C14 TiCr2 (P6_3/mmc), -2% isotropic strain within the (0001) plane
functional: PET-OMat-S (machine-learned potential)
energy relative to the unstrained cell: 9.445 meV/atom
mean in-plane stress, positive in tension: -5.755 GPa

Ni3ZnAg2Cu9 (Cm)
functional: PET-OMat-S (machine-learned potential)
remark: without LO-TO splitting
top optical phonon: 256 cm⁻¹

LaY3Zn3Ga (R-3m), R-3m order with 50% unlike pairs
functional: SevenNet-0 (machine-learned potential)
shear modulus (Hill average): 17.85 GPa
Young's modulus (Hill average): 48.56 GPa
highest zone-centre vibration of the computed cell: 128.8 cm⁻¹
energy relative to the R3m order with 50% unlike pairs: 2.578 meV/atom
Poisson's ratio (Hill average): 0.360
longitudinal speed of sound in a polycrystal: 3.748 km/s

CsCl-type MnPd, ε_biax = +2.4% in the (001) plane, all other strains zero
functional: PBEsol
remark: not the ground state
density of states within about 0.2 eV of the Fermi level: 0.549 states/eV per atom
mean Fermi velocity: 5.084 10⁵ m/s
spin polarisation near the Fermi level: -50.71 %
largest spin moment on one atom: 3.931 μB
magnetocrystalline anisotropy (positive for an easy axis): 0.034 meV/atom
magnetocrystalline anisotropy per volume (positive for an easy axis): 0.363 MJ/m³
experiment: unstrained MnPd (CuAuI type, P4/mmm): ordered moment 4.4 μB (for Mn, 298 K, neutron diffraction)

NaLi2AcP2 (P-3m1)
functional: PBEsol
shear modulus (Hill average): 42.30 GPa
Young's modulus (Hill average): 100.2 GPa
elastic constant C11: 113.5 GPa
elastic constant C12: 25.57 GPa
elastic constant C13: 26.09 GPa

GdSH (P-6m2)
functional: PBEsol+SOC
net moment: 2.3 μB per atom

CuS (C2/m)
functional: HSE06
remark: doubtful: it includes the strain energy of another functional's geometry
energy of formation: -0.1 eV per atom
experiment: CuS (hexagonal, P63/mmc): formation enthalpy -53 kJ/mol

MnFe2Ni (P4/mmm), ε_biax = +1.6% in the (001) plane, all other strains zero
functional: HSE12s
calculated band gap: 0.0 eV